SiH₂Cl₂* → SiH₂Cl* + Cl* on Si/Ti-terminated Ti₅Si₃(0001) | harmonic transition-state theory on RPBE//rev-vdW-DF2 (remark: its magnetic state may differ from rev-vdW-DF2's; the program warned about an electronic state; the barrier may be too low, as DFT didn't follow the whole path; it probably has a faster way to split) | log10 of the forward rate constant in s⁻¹ at 200 °C 12.3 | log10 of the forward rate constant in s⁻¹ at 300 °C 12.4 | log10 of the forward rate constant in s⁻¹ at 400 °C 12.5 | log10(k_rev/s⁻¹) at 300 °C, per site at unit coverages 0.5 | log10 of the reaction probability per gas-surface collision at 300 °C 0.0
gas-phase dissociation HfCp(OMe)⁺ → HfCp + OCH3⁺ (rearranged) | ωB97M-V//ωB97X-D3(BJ) (remark: not checked against measurements) | energy of dissociation at 0 K 6.46 eV
4H-SiC (space group P63mc), interstitial C, 4H polytype, charge -1, spin 1/2, about Cs symmetry, nucleus: Si with 4 C at 1.78 to 1.90 Å, 1.78 Å from the atom with the most spin, the higher in isotropic coupling's size of 2 such | PBEsol on HSE06 geometries (remark: the isotropic part lacks core polarization) | isotropic hyperfine constant a(²⁹Si) 23.9 MHz | anisotropic ²⁹Si hyperfine constant b (A∥ = a + 2b) 0.40 MHz
MeOH adsorbed on Si(100)-(2×1), with one Cl on each dimer atom, coverage 0.85 × 10¹⁴ cm⁻², molecular state | RPBE-D3//r2SCAN+rVV10 (remark: not checked against measurements) | ΔE_ads (negative means binding) -0.19 eV
stack of HfO2/SiO2 on Si(001) (model 2), interface 4, the lower (001) face of Si against SiO2 | HISS (remark: one small model of the interface; the same calculation in HSE06 missed its lab check) | ΔE_V = E_V(Si) − E_V(a-SiO₂) 4.21 eV | conduction-band discontinuity ΔE_c, amorphous SiO₂ minus Si 2.92 eV
monoclinic HfO2 (space group P21/c), C on O's site next to F on O's site, charge -1, on the O site with 4 Hf at 2.14 to 2.25 Å and the O site with 3 Hf at 2.04 to 2.14 Å | r2SCAN | O Bader charge (mean of 3 atoms, 3.1 Å from defect centre) -1.30 e | Bader charge on a single Hf atom at 3.1 Å from the defect centre 2.51 e | Bader charge on a single Hf atom at 3.3 Å from the defect centre 2.64 e | Bader charge on a single O atom at 3.3 Å from the defect centre -1.34 e | Bader charge on a single O atom at 4.0 Å from the defect centre -1.35 e | Bader charge on a single O atom at 4.8 Å from the defect centre -1.30 e
an O vacancy near the interface of amorphous ZrO2 on amorphous Al2O3, 3.0 Å into the amorphous Al2O3 from interface 1, at a site bonded to 3 Al, Fermi level at the VBM of amorphous ZrO2, against O2 molecules | r2SCAN (remark: one site in one model; not checked against measurements) | E_f (q = +1) 3.38 eV | E_f (q = 0) 6.59 eV
gas-phase protolysis Pt(MeCp)(CH3)3 + HCl → Pt(CH3)3Cl + MeCpH, MeCpH: 1-methylcyclopentadiene | ωB97M-V//ωB97X-D3(BJ) (remark: this method missed its lab check on transition metals' reaction enthalpies) | ΔH_rxn at 298 K 51.3 kJ/mol | ΔG_r at 1 bar and 100 °C 33.7 kJ/mol | ΔG_r at 1 bar and 200 °C 29.0 kJ/mol | ΔG_r at 1 bar and 300 °C 24.6 kJ/mol | ΔG_r at 1 bar and 400 °C 20.2 kJ/mol
the gas-phase reaction Ge(NEtMe)4 + HF → GeF(NEtMe)3 + HNEtMe | PBE0-D3(BJ) (remark: not checked against measurements; the reactants first form a complex; the barrier from the reactants' complex may be much higher) | single-step enthalpy of the transition state relative to separated reactants at 298 K 1.3 kJ/mol | activation entropy ΔS‡ at 298 K and 1 bar, elementary step, referenced to the isolated reactants -143 J/(mol K)
a-InGaZnO₄ obtained at a quenching rate of 270 K ps⁻¹, O atom (bonded to 1 In, 1 Ga and 1 Zn; 3.04 Å from the defect) at an O vacancy (charge 0; the missing O was bonded to 1 In, 1 Ga and 2 Zn; nearest metals Ga at 1.5 Å, Zn at 1.8 Å, In at 2.3 Å, Zn at 2.6 Å and Ga at 3.4 Å) | r2SCAN (remark: not checked against measurements; a learned potential made the glass; the structure isn't a minimum in HSE06; includes a lasting rearrangement of the glass; with the core hole its sign may differ) | initial-state ΔBE(O 1s) vs. the O mean in the defect-free film -0.37 eV | ΔE_B(O 1s, initial state) with respect to the same site in the defect-free cell -0.05 eV
short-circuited metal-ferroelectric-metal capacitor of P4mm PbTiO₃(001) with RuO₂-terminated SrRuO₃(001) as the metal, 17 cation planes thick, ending in PbO, cubic perovskite SrRuO3 strained to fit the film, abrupt single-domain model, with Ba in place of all the outermost cations at its top interface, polarized toward the top interface | r2SCAN+rVV10 (remark: not checked against measurements; carriers spilled into the film in r2SCAN+rVV10, so barriers and fields reflect a pinned band edge, not the interface) | E_z in the film (+z along the out-of-plane polarization) -4.4 MV/cm
amorphous SiO₂ with 4.1 OH/nm², reaction O-H* + Ru(EtCp)2 → O-Ru(EtCp)* + EtCpH (Ru(EtCp)2 = bis(ethylcyclopentadienyl)ruthenium) at a full inhibitor layer of (3-aminopropyl)triethoxysilane (bound by APTES + H* → SiC7H18NO2* + C2H6O; 1.4 per nm²), supercell area 1.45 nm², p_gas = 10 Pa | transition-state theory on r2SCAN+rVV10 (remark: not checked against measurements; one patch of a glass that a learned potential made; the separated products may be too high; the slab has a lower form; with estimated vibrations) | E_A (Arrhenius) for volatile product desorption at 250 °C 0.57 eV | log10 A (s⁻¹) for desorption of the gaseous product at 250 °C 17.7 | common logarithm of k_des in s⁻¹ for the volatile product at 250 °C 12.2
zinc-blende AlP, substitutional Zn on the Al site, charge -1, defect conc. 1E20 cm-3, w/o free-carrier scattering | r2SCAN + T-matrix and Boltzmann transport (remark: this method missed its lab check on dopants that give free carriers; the defect's scattering is probably a little low) | lattice thermal conductivity at room temperature with defect scattering from force-constant changes only 89.5 W m⁻¹ K⁻¹
breaking of the germanium-germanium bond in GeH₂F-GeH₃ (a molecular model of germanium) by liquid water, associative pathway in pure water, 3 extra explicit H2O | ωB97M-V/SMD//B3LYP-D4 (remark: this method missed its lab check; in ωB97M-V/SMD it lies below a neighboring minimum, so is no barrier from that side) | G(TS1) − ΣG(isolated reactants) at 25 °C (Ge–O bond formation and 2 H transfers) 87.9 kJ/mol | relative Gibbs energy of the third transition state (hydrogen transfer, 25 °C, separated reactants = 0) 135.3 kJ/mol
alpha-Si₃N₄, interstitial Ta | r2SCAN | Bader charge of the Ta atom in charge state +4 2.32 e | Bader charge of the Ta atom in charge state +3 1.93 e | Bader charge of the Ta atom in charge state +2 1.49 e | Bader charge of the Ta atom in charge state +1 1.08 e | Bader charge of the Ta atom in charge state -1 0.71 e | Bader charge of the Ta atom in charge state -2 1.08 e
an isolated pair of neutral Se and Zr atoms, lowest electronic state found, spin-unrestricted | scalar-relativistic MP2 (remark: less sure, as one determinant describes the pair poorly; unlike r2SCAN's) | excess of α over β electrons at an interatomic distance of 1.2 Å 2
germanium (space group Fd-3m) substitutionally doped with aluminum to 2.0×10²⁰ atoms/cm³ (0.463 atomic percent), neutral dopants arranged periodically, fixed undoped r2SCAN cell, without spin-orbit interaction, E_c evaluated at L | TASK on r2SCAN geometries (remark: not checked against measurements) | no. of itinerant holes per dopant atom 1
ZrO₂ (Pca2₁), (111) film, biaxial strain ε = -1%, uniform switching, spacer layer becoming polar and polar layer becoming spacer | r2SCAN+rVV10 (remark: this method missed its lab check; real films switch at far lower fields) | intrinsic coercive field from max. dE/dP along the path, forward switching 10.6 MV/cm | E_c,int from the path's maximum slope, backward direction 10.6 MV/cm
CH₃NH₂* → CH₃NH* + H* on the N-terminated ε-TaN(101̄1) surface | RPBE//rev-vdW-DF2 (remark: not checked against measurements) | Δ_rE for separately adsorbed species -0.92 eV
slab of Si₀.₅Ge₀.₅(100)-(2×1) with each dimer atom's dangling bond saturated by one Cl and a further 19.6 O atoms adsorbed per nm², 1.23 nm^2 surface supercell | r2SCAN+rVV10 (remark: a rebuilt layer, which a real surface needn't reach; one random arrangement of the alloy; this method missed its lab check on level shifts) | valence band maximum of the slab's upper half relative to vacuum -5.78 eV | LUMO level of the upper half of the slab relative to vacuum -4.71 eV
bare (100) face of TiN, reaction MoCl5 → MoCl4* + Cl* at a full inhibitor layer of ethanol (bound by EtOH → C2H5O* + ½ H2; 6.7 per nm²), simulation cell cross-section 1.78 nm² | rev-vdW-DF2//r2SCAN+rVV10 (remark: not checked against measurements; a product has no bond to the surface, and might desorb) | ΔE_rxn (separated reactants → adsorbed products) -1.10 eV
the reaction SiHCH3* → SiCH3* + H* on Si-terminated CoSi2(111) | harmonic transition-state theory on optB88-vdW//rev-vdW-DF2 (remark: the same calculation in rev-vdW-DF2 missed its lab check on barriers; the barrier may be too low, as DFT didn't follow the whole path) | log10 of the forward rate constant in s⁻¹ at 200 °C 4.2 | log10 of the forward rate constant in s⁻¹ at 300 °C 5.7 | log10 of the forward rate constant in s⁻¹ at 400 °C 6.7 | log10(k_rev/s⁻¹) at 300 °C, per site at unit coverages 5.0
gas-phase reaction Li(hfac) + H2O → Li(OH) + Hhfac, hfac: hexafluoroacetylacetonato | ωB97M-V//PBE0-D3(BJ) (remark: not checked against measurements) | enthalpy of reaction at 298 K 180.1 kJ/mol | reaction Gibbs free energy at 298 K and 1 bar 176 kJ/mol | reaction Gibbs free energy at 500 K and 1 bar 173 kJ/mol | reaction Gibbs free energy at 700 K and 1 bar 170 kJ/mol
clean (0001) facet of Ru, reaction MoO2Cl2 → MoOCl2* + O* at a full inhibitor layer of acetic acid (bound by AcOH → C2H3O2* + ½ H2; 7.6 per nm²), simulation cell cross-section 1.57 nm² | optB88-vdW//r2SCAN+rVV10 (remark: not checked against measurements; the inhibitors move aside, over an unknown barrier) | energy of the transition state with respect to the separated reactants 1.89 eV | inhibitor-induced shift in transition-state energy (inhibited minus uninhibited surface, each at its best site) 4.36 eV | ΔE_rxn (separated reactants → adsorbed products) 1.32 eV
reaction Mo((CH3)3CN)2(N(CH3)2)2* → Mo((CH3)3CN)2(N(CH3)2)* + N(CH3)2* on Mo(110) precovered with 4.6 O per nm², cell cross-section 1.75 nm^2 | harmonic transition-state theory on RPBE//rev-vdW-DF2 (remark: may be too fast, as any rise to the separated fragments isn't counted) | log10(s_r) at 300 °C, with s_r the reactive sticking coefficient without blocking by the layer -19.1
gas-phase reaction Bi(nPr)Cl2 → BiCl2 + nPr | a collision-limit estimate on PBE0-D3(BJ) (remark: not checked against measurements) | upper-bound log10 k(p→∞) at 200 °C, with k in s⁻¹ -2.2 | upper-bound log10 k(p→∞) at 300 °C, with k in s⁻¹ 1.6 | upper-bound log10 k(p→∞) at 400 °C, with k in s⁻¹ 4.3
amorphous Ga2O3, O atom (bonded to 3 Ga at 1.85 to 1.99 Å) (the higher in coupling of 2 such), defect-free, quenched sample 3 | LAK on r2SCAN geometries (remark: such values missed their lab check; a learned potential made the glass) | ¹⁷O QCC (C_Q) 4.45 MHz
gas-phase reaction ZnCp2 → ZnCp + Cp | PBE0-D3(BJ) (remark: not checked against measurements) | bond dissociation enthalpy (BDE) at 298 K 241.8 kJ/mol | reaction entropy at 298 K and 1 bar 165 J/(mol K)
AlN(0001), with NH2 on three in four of the top Al atoms and NH3 on the rest, carrying the product of N-H* + RuO4 → N-RuO3(OH)*, reaction RuO3(OH)* + H2 → RuHO2(OH)2*, 1.00 nm² cell | optB88-vdW//r2SCAN+rVV10 (remark: not checked against measurements; other bonds change too; the polar slab has an unscreened field; the reference surface relaxed to a lower form; the surface rearranged as it relaxed) | ΔE_rxn (separated reactants → adsorbed products) 0.60 eV
one H sitting in an O vacancy of amorphous Ga-Zn oxide having Ga:Zn = 1:1, mean across sites | HISS (remark: a learned potential made the glass; not checked against measurements) | lowest saddle-point energy relative to the metal-bound H state for a single hop to a hydroxyl, q = +1 1.73 eV | minimum one-step diffusion barrier for H hopping between metal neighbors in the +1 charge state 2.05 eV
Ni₂Al₃ (space group #164), random substitution of aluminum by nickel, c = 3.0/100 per lattice site, or 5% relative to Al sites only | PBEsol | density of states at the Fermi level 0.36 states/(eV atom)
gaseous Te(iPr), name: isopropyltellurium | binary-encounter-Bethe (BEB) theory on Hartree-Fock orbitals with an ωB97M-V threshold (remark: not checked against measurements; a structure keeps a stray imaginary mode) | total EI cross section (10 eV) 0.677 Å² | total EI cross section (12 eV) 1.76 Å² | total EI cross section (15 eV) 3.37 Å² | total EI cross section (20 eV) 6.33 Å² | total EI cross section (30 eV) 10.3 Å² | total EI cross section (50 eV) 13.1 Å²